## wurtzite CdSe in P63mc, Re on Cd's site, with the pure elements as reservoirs
HSE06 results
remark: a hybrid suits this metal reservoir poorly; not checked against measurements
ΔHf (EF = E_VBM + Eg/2): 3.68 eV
q minimizing the formation energy E_f(q) at EF = Eg/2 above the VBM: 1 e
formation energy at the VBM for charge state +3: 2.03 eV
formation energy at the VBM for charge state +2: 2.22 eV
formation energy at the VBM for charge state +1: 2.89 eV
formation energy at the VBM for charge state 0: 4.14 eV